At the r2SCAN level, AgSbSe (Pnma, orthorhombic) (temperature: 300) shows a κL (avg., isotopically pure, 300 K, r2SCAN-BTE) of 0.82 W/(m K), a 4-phonon to total scattering rate ratio for heat-carrying modes (phonon BTE, r2SCAN, 300 K) of 33.9 % and a phonon mean-free-path at a normalised accumulated thermal conductivity of 0.5 at 300 K (Peierls–Boltzmann equation, r²SCAN) of 12.0 nm.